Computed values

CrSiAs (space group C2/m, No. 12) by r²SCAN -> highest vibration at Γ, without the longitudinal shift 432 cm⁻¹, lowest optical vibration 153 cm⁻¹, root-mean-square frequency of the vibrations 253 cm⁻¹
LuCsO2 (space group P63/mmc, No. 194), temperature: 300 by Boltzmann equation in PET-MAD (on a structure that the potential relaxed and DFT didn't) -> mean lattice thermal conductivity at 300 K by the Boltzmann equation in a learned potential 8.00 W/(m K), lattice thermal conductivity in its best direction at 300 K by the Boltzmann equation in a learned potential 9.60 W/(m K), lattice thermal conductivity in its worst direction at 300 K by the Boltzmann equation in a learned potential 4.90 W/(m K), ratio of the best direction's lattice thermal conductivity to the worst's at 300 K by the Boltzmann equation in a learned potential 1.96, mean lattice thermal conductivity with one isotope of each element at 300 K by the Boltzmann equation in a learned potential 8.00 W/(m K), mean width of the phonons, as a share of their frequency, at 300 K by the Boltzmann equation in a learned potential 2.4 %
Li2SeO4·H2O (space group P21) by r²SCAN -> electronic permittivity 2.35, lowest optical vibration at Γ 75 cm⁻¹, highest vibration at Γ, with the longitudinal shift 3675 cm⁻¹
Y2ZrO5 (space group P21/c) by r²SCAN -> electronic permittivity 4.21, lowest optical vibration at Γ 76 cm⁻¹, highest vibration at Γ, with the longitudinal shift 741 cm⁻¹, mean frequency of the polar vibrations 122 cm⁻¹
SbTeO3Br (space group P3m1, No. 156) by r2SCAN+rVV10 -> volume 19 Å³/atom
MgIBr (space group P3m1, No. 156), temperature: 300, carriers: holes, doping: 19 by derived from HSE06 and from r2SCAN's bands with HSE06's correction to the gap (with spin-orbit coupling) -> calculated band gap with spin-orbit coupling 3.89 eV
NbTiSbO6 (space group P-1, No. 2) by r²SCAN -> formation energy -2.6 eV/atom
ZnPdZr4 (space group Cmmm, No. 65) by r²SCAN -> magnetic moment 0.0 μB/atom